Simulation summary

Q: What does PET-OMat-S (machine-learned potential) give for GaB2As2Sb in Imm2?
A: The lowest ω_opt(Γ) (< 0 if imaginary) is 77.74 1/cm.

Task: estimate the PET-OMat-S (machine-learned potential) result for tetragonal ScHf₄Tl₅ in #123.
Answer: lowest ω_opt(Γ) (< 0 if imaginary) 27.22 1/cm

Task: estimate the PET-MAD-S 1.6 (machine-learned potential) result for cubic ZnTiBr₆ in #225.
Answer: lowest ω_opt(Γ) (< 0 if imaginary) -77.03 1/cm

Task: estimate the PET-OMat-S (machine-learned potential) result for tetragonal Ta₄RuAu in #123 (remark: doubtful: it relaxed to a cell whose proportions differ from the given one's by over 8%).
Answer: lowest ω_opt(Γ) (< 0 if imaginary) 38.29 1/cm

Task: estimate the PBEsol result for tetragonal VPd₅Si in #123.
Answer: lowest ω_opt(Γ) (< 0 if imaginary) 103.5 1/cm

Q: What does PBEsol give for tetragonal cobalt niobate (CoNb₂O₆) in #136?
A: The lowest ω_opt(Γ) (< 0 if imaginary) is -62.83 1/cm.

Task: estimate the PET-MAD-S 1.6 (machine-learned potential) result for Y5ScZn6 in Immm.
Answer: lowest ω_opt(Γ) (< 0 if imaginary) 54.44 1/cm

Q: What does PET-OMAD-S (machine-learned potential) give for rhombohedral KNaBa₂Br₆ in #146?
A: The lowest ω_opt(Γ) (< 0 if imaginary) is 38.78 1/cm.

Q: What does PBEsol give for K2PdSe2 in Cmc21?
A: The lowest ω_opt(Γ) (< 0 if imaginary) is 18.66 1/cm, the mean electronic dielectric constant ε∞ is 6.464 and the mean long-wavelength refractive index is 2.542.

Task: estimate the PBEsol result for cubic BeZn₃S₄ in #215.
Answer: lowest ω_opt(Γ) (< 0 if imaginary) 97.02 1/cm, mean electronic dielectric constant ε∞ 5.888, mean long-wavelength refractive index 2.426 and optical anisotropy Δn (ne − no) 0.000

Task: estimate the MACE-MPA-0 (machine-learned potential) result for orthorhombic LaSm₅IrSe₂ in #38.
Answer: lowest ω_opt(Γ) (< 0 if imaginary) 24.06 1/cm

Task: estimate the PET-OMat-S (machine-learned potential) result for monoclinic MnNiCu₅ in #8 (remark: not the ground state).
Answer: lowest ω_opt(Γ) (< 0 if imaginary) 109.4 1/cm

Q: What does LDA give for HgMgSeTe in R3m?
A: The lowest ω_opt(Γ) (< 0 if imaginary) is 24.74 1/cm.

Task: estimate the PBEsol result for orthorhombic Co₂Pt₇ in #69.
Answer: lowest ω_opt(Γ) (< 0 if imaginary) 83.36 1/cm

Task: estimate the PBEsol result for TaW2Mo3 in I4/mmm.
Answer: lowest ω_opt(Γ) (< 0 if imaginary) 94.67 1/cm

Q: What does PET-OMAD-S (machine-learned potential) give for B2 RuGa in Pm-3m (+1.5% biaxial strain in the (001) plane)?
A: The lowest ω_opt(Γ) (< 0 if imaginary) is 209.6 1/cm.

Q: What does HSE06+D3 give for C4H4O2 in P-1 (at 4 GPa)?
A: The lowest ω_opt(Γ) (< 0 if imaginary) is 93.71 1/cm.

Task: estimate the LDA result for tetragonal Li₄NI in #129.
Answer: lowest ω_opt(Γ) (< 0 if imaginary) -246.5 1/cm

Q: What does MACE-MPA-0 (machine-learned potential) give for orthorhombic Mo₃Ru₃AgAl in #25?
A: The lowest ω_opt(Γ) (< 0 if imaginary) is 20.13 1/cm.

Q: What does MACE-MPA-0 (machine-learned potential) give for tetragonal HfAgSiAs in #129?
A: The lowest ω_opt(Γ) (< 0 if imaginary) is -43.17 1/cm.

Task: estimate the MACE-MPA-0 (machine-learned potential) result for monoclinic FePb₂SeTe₂ in #12.
Answer: lowest ω_opt(Γ) (< 0 if imaginary) 28.10 1/cm

Task: estimate the PBEsol result for L12 yttrium trialuminide.
Answer: lowest ω_opt(Γ) (< 0 if imaginary) 182.7 1/cm

Q: What does EAM (force field) give for trigonal FePtPd₂ in #156?
A: The lowest ω_opt(Γ) (< 0 if imaginary) is 53.96 1/cm.

Q: What does MACE-MPA-0 (machine-learned potential) give for rhombohedral PtNi₂Si₄ in #166?
A: The lowest ω_opt(Γ) (< 0 if imaginary) is 78.15 1/cm.

Task: estimate the PET-MAD-S 1.6 (machine-learned potential) result for monoclinic B₇AlAs₂Sb₆ in #6.
Answer: lowest ω_opt(Γ) (< 0 if imaginary) 66.28 1/cm

Task: estimate the MACE-MPA-0+D3(BJ) (machine-learned potential) result for orthorhombic SrBa₃Ti₄O₁₂ in #38.
Answer: lowest ω_opt(Γ) (< 0 if imaginary) -117.6 1/cm

Q: What does HSE06 give for tetragonal Co₂AgAl in #123 (remark: doubtful: it relaxed to a cell whose proportions differ from the given one's by over 8%)?
A: The lowest ω_opt(Γ) (< 0 if imaginary) is 130.7 1/cm.

Task: estimate the PET-OMAD-S (machine-learned potential) result for orthorhombic RuGeO₄ in #65.
Answer: lowest ω_opt(Γ) (< 0 if imaginary) 48.76 1/cm

Task: estimate the MACE-MPA-0 (machine-learned potential) result for rhombohedral Cd₆ZnTe₇ in #160.
Answer: lowest ω_opt(Γ) (< 0 if imaginary) 15.64 1/cm

Q: What does r²SCAN give for monoclinic CaK₂I₄ in #12?
A: The lowest ω_opt(Γ) (< 0 if imaginary) is 35.52 1/cm.

Q: What does GFN1-xTB (tight binding) give for wurtzite indium nitride in #186 (+1.5% biaxial strain in the (0001) plane)?
A: The lowest ω_opt(Γ) (< 0 if imaginary) is 67.52 1/cm.

Q: What does MACE-MPA-0 (machine-learned potential) give for tetragonal MgCoAgIn in #111?
A: The lowest ω_opt(Γ) (< 0 if imaginary) is 54.37 1/cm.